When a heterostructure of monolayer MoS2 on polar monolayer CuGaP2Se6 (2x2 on 1x1, misfit strain in the polar layer, its P away from MoS2, Cu-free side at the interface) is calculated with optB86b-vdW (remark: not checked against measurements), the CBM offset ΔE_CBM of MoS2 referenced to the polar layer is 0.609 eV and the conduction band minimum of MoS2 relative to the vacuum level below the polar layer is -3.951 eV. When a stack of pseudomorphic GaP on Si(001) (interface-1) is calculated with HISS (remark: not checked against measurements), the conduction band offset (CBM of GaP less that of Si) is 0.30 eV. When a stack of pseudomorphic Al0.25Ga0.75As on GaAs(001) (interface 1) is calculated with TASK (remark: the alloy is an ordered stand-in; not checked against measurements), the conduction band offset (CBM of Al0.25Ga0.75As less that of GaAs) is 0.20 eV. We ran HISS on pseudomorphic In0.5Ga0.5As/InP(001) heterostructure (interface-1) (remark: the alloy is an ordered stand-in; not checked against measurements) and found that its conduction band offset (CBM of InP less that of In0.5Ga0.5As) is 0.37 eV. We ran DFT-r2SCAN on pseudomorphic AlAs/GaAs(001) heterostructure (interface-2) (remark: not checked against measurements) and found that its conduction band offset (CBM of AlAs less that of GaAs) is 0.33 eV. When a stack of pseudomorphic Si on Si0.75Ge0.25(001) (interface-1) is calculated with DFT-r2SCAN (remark: not checked against measurements), the conduction band offset (CBM of Si less that of Si0.75Ge0.25) is -0.20 eV. We ran HSE06 on r²SCAN+rVV10 geometries on 1L-AlS (GaSe type) on polar 1L α-In2Se3 (2×2 on √3×√3 cells, rotated by 30°, the polar layer strained to fit, the polar layer's dipole towards GaSe-type AlS, which lies on its fourfold side) (remark: not checked against measurements) and found that its conduction band offset (GaSe-type AlS's edge minus the polar layer's) is 0.198 eV and its conduction band edge of GaSe-type AlS relative to the vacuum below the polar layer is -5.342 eV. We ran HSE06 on r²SCAN+rVV10 geometries on the 2D heterojunction of monolayer PtS2 and polar α-In2Se3-structured monolayer Ga2S3 (1×1 top layer, 1×1 polar bottom layer strained to fit, its intrinsic dipole pointing to PtS2 above its fourfold side) (remark: not checked against measurements) and found that its CBM offset ΔE_CBM of PtS2 referenced to the polar layer is -1.199 eV and its conduction band minimum of PtS2 relative to the vacuum level below the polar layer is -5.910 eV. We ran optB86b-vdW on the 2D heterojunction of monolayer InSe and polar α-In2Se3-structured monolayer Al2Te3 (1×1 InSe overlayer on the sixfold side of a 1×1 polar layer strained to match it, polarization directed away from the overlayer) (remark: not checked against measurements) and found that its CBM offset ΔE_CBM of InSe referenced to the polar layer is 0.238 eV and its conduction band minimum of InSe relative to the vacuum level below the polar layer is -3.194 eV.